Computed values

[DFT-PBE] Pb2SbNbO6 in Amm2 (remark: doubtful: it includes the strain energy of another functional's geometry): formation energy = -1.66 eV/atom
[MACE-MPA-0 (machine-learned potential)] Co2NiCu in R3m: formation energy = 0.03 eV/atom
[r²SCAN+rVV10] GaO3Sc in Pnma: formation energy = -3.02 eV/atom
[PET-OMAD-S (machine-learned potential)] CTaW in P3m1: formation energy = -0.38 eV/atom